DFT results

Task: estimate the transition-state theory on optB88-vdW//r²SCAN+rVV10 result for the reaction C7H18NO3Si* + H* → C7H19NO3Si at a full inhibitor layer of (3-aminopropyl)triethoxysilane (bound by APTES + H* → SiC7H18NO2* + C2H6O; 1.7 per nm²) on a-HfO₂ with a surface OH coverage of 6.7 per nm² (1.19 nm² periodic slab model) (remark: r2SCAN+rVV10 missed its lab check on layers' densities and losses; one patch of a glass that a learned potential made; the loss may only thin the layer; the reference surface relaxed to a lower form).
Answer: log10 of the net rate per site in s⁻¹, ignoring competing reactions (150 °C) -24.8, log10 of the net rate per site in s⁻¹, ignoring competing reactions (250 °C) -15.7, log10 of the net rate per site in s⁻¹, ignoring competing reactions (350 °C) -9.6 and log10 of the net rate per site in s⁻¹, ignoring competing reactions (450 °C) -5.1